pristine (010) facet of Pnma NiSi (smallest lattice constant b), I atom (bonded to Ti, and to Si of the surface) of intact adsorbed TiI4, surface coverage 0.89 nm⁻² by RPBE ΔSCF on r2SCAN+rVV10 geometries (remark: its lab check passed, but had no case like this; the thin slab distorts; the surface is metastable, as it has a lower form; partly dissociated, with a bond stretched by over 18%; at best metastable, as a reacted form is lower) -> I 3d5/2 core-level binding energy relative to EF (calibrated against one experimental peak) 619.27 eV
unfunctionalized (0001) face of hexagonal La2O3, I atom (in H2ISi; bonded to Si, and to La of the surface) of reacted SiH2I2 (split into H2ISi (on La and O) and I (on La)), surface coverage 0.83 nm⁻² by PBEsol ΔSCF on r2SCAN+rVV10 geometries (remark: its lab check passed, but had no case like this; other products may be lower; a little less sure, as it converged slowly) -> I 3d5/2 core-level binding energy (CLBE, from the surface's pre-adsorption vacuum level, aligned to one measured peak) 625.11 eV
OH/H-terminated Ge(100)-(2×1) (one of each per dimer, all OH on the same side of the dimer row), I atom (bonded to Ge of the surface) of reacted SiH2I2 (split into H3IO2Si (with H2O2 from the slab, with no bond to the surface), H (on Ge) and I (on Ge)), surface coverage 0.78 nm⁻² by r2SCAN ΔSCF on r2SCAN+rVV10 geometries (remark: its lab check passed, but had no case like this; other products may be lower) -> I 3d5/2 core-level binding energy (CLBE, from the surface's pre-adsorption vacuum level, aligned to one measured peak) 624.37 eV